Calculated properties

crystal	case	method	remark	result
CHCHCHCH* → CHCHCHC* + H* on Mo(110)	-	optB88-vdW//rev-vdW-DF2	the same calculation in rev-vdW-DF2 missed its lab check	barrier height from the adsorbed reactant to the transition state 0.56 eV
AlBrI(ads) → AlBr(ads) + I(ads) on Al-terminated Al3Ti(110)	-	r2SCAN+rVV10//rev-vdW-DF2	the same calculation in rev-vdW-DF2 missed its lab check; the top lies below the separated reactants or products	barrier height from the adsorbed reactant to the transition state 0.24 eV
CH3C(CH3)N* → CH3C(CH2)N* + H* on Ni(111)	-	optB88-vdW//rev-vdW-DF2	the same calculation in rev-vdW-DF2 missed its lab check	barrier height from the adsorbed reactant to the transition state 0.93 eV
the reaction RuCl* → Ru* + Cl* on Al-terminated RuAl(100)	-	optB88-vdW//rev-vdW-DF2	the same calculation in rev-vdW-DF2 missed its lab check	barrier height from the adsorbed reactant to the transition state 0.53 eV
the reaction CH3C(CH2)NH2* → CH2C(CH2)NH2* + H* on Cu(111)	-	r2SCAN+rVV10//rev-vdW-DF2	the same calculation in rev-vdW-DF2 missed its lab check	barrier height from the adsorbed reactant to the transition state 1.03 eV; TS energy vs. gas-phase reactant -0.04 eV
AlHF* → AlH* + F* on Ir(111)	-	optB88-vdW//rev-vdW-DF2	the same calculation in rev-vdW-DF2 missed its lab check; a bond is so stretched that an adsorbate may be little more than its pieces; the top lies below the separated reactants or products	barrier height from the adsorbed reactant to the transition state 2.39 eV
the reaction cyclo[CH(SiH)CHCHCHCH]* → (Cp)* + SiH* on Sc/Si-terminated ScSi(010) (axes c < a < b)	-	RPBE//rev-vdW-DF2	the program warned about an electronic state; the saddle has no imaginary mode on a rigid slab	barrier height from the adsorbed reactant to the transition state 0.26 eV
surface reaction CO2* → CO* + O* on the Si-terminated IrSi(011) surface (axes b < a < c)	-	r2SCAN+rVV10//rev-vdW-DF2	the same calculation in rev-vdW-DF2 missed its lab check	barrier height from the adsorbed reactant to the transition state 0.72 eV; TS energy vs. gas-phase reactant -0.51 eV
reaction CH3C(CH2)C(CH3)CH3* → dmbd* + H* on Ru(10-15)	dmbd: 2,3-dimethylbutadiene	RPBE//rev-vdW-DF2	-	barrier height from the adsorbed reactant to the transition state 0.07 eV
elementary step Ta(NH3)F3* → Ta(NH2)F3* + H* on the N-terminated (10-11) surface of ε-phase TaN	-	RPBE//rev-vdW-DF2	-	barrier height from the adsorbed reactant to the transition state 0.87 eV
splitting of surface-bound CHNH2 into surface-bound NH2 and CH on the Si-terminated (210) face of HfSi (b shortest, a longest)	-	rev-vdW-DF2	this method missed its lab check	barrier height from the adsorbed reactant to the transition state 0.91 eV
the reaction Mo((CH3)3CN)(NH)* → Mo((CH3)3CN)N* + H* on Mo/N-terminated β-Mo2N(001)	-	r2SCAN+rVV10//rev-vdW-DF2	the same calculation in rev-vdW-DF2 missed its lab check; the program warned about an electronic state	barrier height from the adsorbed reactant to the transition state 1.53 eV